ZrTi2Ni9 (R-3m, #166), r2SCAN structure by LAK + Boltzmann transport with a constant mean free path (remark: the same calculation in r2SCAN missed its lab check; the mean Hall coefficient's sign depends on the scattering that is assumed; so anisotropic that a polycrystal's value can lie far from the mean) => low-field ordinary Hall constant at 295 K for a field applied along the a direction (positive if hole-like) -19.1 ×10⁻¹⁰ m³/C, low-field ordinary RH (295 K, H ∥ c) 29.5 ×10⁻¹⁰ m³/C, ordinary RH at 295 K (low-field limit, directional average, negative if electron-like) -2.86 ×10⁻¹⁰ m³/C